compound	symmetry	system	theory	volume [Å³ per atom]
Cu$_3$Ru$_3$W$_2$	Amm2	-	DFT-r2SCAN	13
AlAgPtCu	F$\bar{4}$3m	-	DFT-r2SCAN	15
In5NSb4	I-4	-	optPBE-vdW	31
Co$_3$WSi$_4$	R3	-	DFT (LDA)	12
GaAlFe$_6$Si$_4$	I4/mmm	-1.5% uniaxial strain parallel to [001]	DFT-PBEsol	11
GeSi7	Pmm2	-	DFT-PBEsol	20
InNiAs	P4/nmm	-	DFT-r2SCAN	17
Ga$_2$Y$_2$Se	R$\bar{3}$m	-	TM	22
AlPt$_2$Sc$_3$	Immm	biaxial ε$_∥$ = -3%, (001) plane	DFT-HSE06	18
InCuSiTe$_4$	I$\bar{4}$	-	MACE-MPA-0 (machine-learned potential)	32
SnGe$_2$SiSe$_8$	P$\bar{4}$	-	DFT-r2SCAN	29
Pd$_2$Cu$_2$Co	P3m1	at a pressure of 16 GPa	r2SCAN+rVV10	13